Computed values

1. hydroxylated α-Al₂O₃ (0001) facet with bridge-bonded OH at a surface concentration of 15.3/nm², Cl atom (bonded to Mo; one of 3 alike) of intact adsorbed MoOCl4, θ = 0.73 nm⁻²: r2SCAN ΔSCF on r2SCAN+rVV10 geometries (remark: its lab check passed, but had no case like this; a bond of the surface opens; less sure, as electrons probably drifted into a level that the hole pulls down; a charge-transfer final state, so the main line may lie higher) Cl 2p3/2 binding energy (referenced to the vacuum level of the adsorbate-free surface, calibrated to one measured line) 202.71 eV
2. clean (010)-oriented β-Ga₂O₃ slab, top Ga atom (originally bonded to 3 O) carrying 3 hfac (the surface has 3 H on its O atoms), cell area 1.37 nm²: r2SCAN+rVV10 (remark: crowded by its periodic images; the surface is metastable, as it has a lower form) Bader atomic charge of Ga 2.08 e, total net charge on the ligands (Bader) -2.21 e, Δz of the Ga atom (positive outward) 1.82 angstrom, length of the shortest bond between Ga and a surface atom 1.87 angstrom, remaining surface coordination of the Ga atom, ligands excluded 2
3. SiHOC(CH₃)(CHC(CH₃)(O))/Mo(111): rev-vdW-DF2 sum of net atomic Bader charges over the adsorbate -1.59 e, work function shift on adsorption at 1 adsorbate per 1.2 nm² -0.28 eV, ω_max of the adsorbate (harmonic) 3030 1/cm
4. B2 ZnAu [Pm3̄m, No. 221]: RPBE (remark: not checked against measurements; the lattice has imaginary phonons at 295 K in one or more functionals) specific Sharvin conductance, (001) plane 0.892 ×10¹⁵ S/m², specific Sharvin conductance, (110) plane 0.869 ×10¹⁵ S/m², specific Sharvin conductance, (111) plane 0.905 ×10¹⁵ S/m², orientation-averaged ballistic conductance per unit area 0.883 ×10¹⁵ S/m²